First-principles data

## Pd2B (palladium boride) (Pnnm, #58), gallium substitutional on palladium, 1 in every 16 substituted
PET-OMat-S (machine-learned potential) results
substitutional energy: 1.4 eV

## D022 tantalum trialuminide, lanthanum substitutional on tantalum, 1 in every 9 substituted
r2SCAN results
substitutional energy: 2.3 eV